Computed values

Crystal & Space group & Theory & Remark & Result \\
\hline
Mg3 Ni2 Sn3 & Cmcm, No. 63 & r2SCAN & - & mean net atomic charge of Mg from Bader analysis 1.56 e; mean net atomic charge of Ni from Bader analysis -1.06 e; mean net atomic charge of Sn from Bader analysis -0.85 e \\
HfAu4Zn2 & R-3m & r2SCAN & - & ε2^inter(3 eV) 7.0; ε2^inter(5 eV) 7.1 \\
La2Mn3IrSi4 & P-4m2 & r2SCAN & metallic, and in good metals electrons carry most of the heat & K/μ 1.49; speed of sound (longitudinal) 5.33 km/s; shear sound velocity 3.17 km/s; average acoustic velocity 3.51 km/s; Debye temperature θD 398 K; amorphous limit of the lattice thermal conductivity 0.94 W/mK \\
Hf2TiNbC4 & P2/m & r2SCAN & - & elastic stiffness C11 533 GPa; elastic stiffness C12 127 GPa; elastic stiffness C13 134 GPa; elastic stiffness C22 538 GPa; elastic stiffness C23 135 GPa; elastic stiffness C33 533 GPa \\
CrBrF6 & P21 & r²SCAN+rVV10 & - & formation energy -2.03 eV per atom \\
Ca1 K2 O4 Th1 & P2/m, No. 10 & r²SCAN shifted to the HSE06 gap & - & n(0) 1.79; electronic dielectric constant 3.20; refractive index at 589 nm 1.82; static electronic birefringence 0.074; Δn at 589 nm 0.079; Abbe value 42 \\
Er2CuB4O10 & P21/c & r²SCAN+U & - & mean net atomic charge of Er from Bader analysis 2.26 e; mean net atomic charge of Cu from Bader analysis 1.23 e; mean net atomic charge of B from Bader analysis 2.43 e; mean net atomic charge of O from Bader analysis -1.55 e \\
C1 Nb1 P1 Ti1 & P-6m2, No. 187 & r2SCAN & - & reflectivity at 450 nm 48 %; reflectivity at 550 nm 52 %; reflectivity at 633 nm 53 %; reflectivity at 650 nm 54 % \\